Calculations on monoclinic palladium diselenide with r²SCAN yield an energy of formation of -0.32 eV per atom. With HSE06, we obtain for the iron oxide Fe17O18 in P-1 an energy of formation of -1.52 eV per atom. Calculations on Pr2SiP in Cmcm with r²SCAN yield an energy of formation of -1.28 eV per atom. Calculations on YSb3Se6 in P21/m with r2SCAN+rVV10 yield an energy of formation of -0.74 eV per atom.